[EAM (force field)] W-Pd compound W3Pd2 (space group I4/mmm, tetragonal), biaxially strained by +2% in the (110) plane: cell volume per atom = 16.9 Å³ per atom
[MACE-MPA-0 (machine-learned potential)] copper palladium tin antimonide (Cu6Pd2Sn3Sb) (space group Pmm2, orthorhombic): cell volume per atom = 17.8 Å³ per atom
[r²SCAN+SOC] Pt7Al (space group Fm-3m), at 2 GPa: cell volume per atom = 14.9 Å³ per atom
[rev-vdW-DF2] PtMo3S7Te (space group Pm, monoclinic), +2.4% uniaxial deformation along [100]: cell volume per atom = 20.1 Å³ per atom
[PET-OMAD-S (machine-learned potential)] Sr-Pt-Au-Zn compound Sr2PtAuZn12 (space group I4/mmm, tetragonal): cell volume per atom = 18.6 Å³ per atom
[DFT-PBEsol] MgSiAsP (space group P1, triclinic), 58% unlike-species pairs, P1 ordering: cell volume per atom = 22.0 Å³ per atom
[DFT-HSE06] Zn4NiCuGa2 (space group P4/mmm): cell volume per atom = 14.3 Å³ per atom
[DFT-r2SCAN] YFeC2 (space group Cc): cell volume per atom = 12.0 Å³ per atom
[DFT (LDA)] ordered Hg0.5Zn0.5S0.5Se0.5 (space group R3m, rhombohedral): cell volume per atom = 23.1 Å³ per atom
[DFT-r2SCAN] Mg6BiSbN (space group F-43m), +3% biaxial strain in the (001) plane: cell volume per atom = 20.1 Å³ per atom
[DFT-r2SCAN] ZrGe4SiN8 (space group I-4, tetragonal): cell volume per atom = 11.8 Å³ per atom
[rev-vdW-DF2] ordered ScSbSe1.5Te1.5 (space group Pm, monoclinic), under 1 GPa: cell volume per atom = 27.4 Å³ per atom
[rigid-ion Morse (force field)] ordered Ba0.5Sr0.5O (space group P-6m2, hexagonal), -2% uniaxial deformation along [11-20]: cell volume per atom = 18.8 Å³ per atom
[DFT-PBEsol] hafnium tantalum ruthenium nitride (Hf3Ta2RuN6) (space group P3m1, trigonal): cell volume per atom = 11.0 Å³ per atom
[EAM (force field)] Ta-Ni compound Ta7Ni (space group Im-3m, cubic): cell volume per atom = 17.2 Å³ per atom
[DFT-PBEsol] tungsten silicide (W2Si) (space group P-31m, trigonal): cell volume per atom = 17.5 Å³ per atom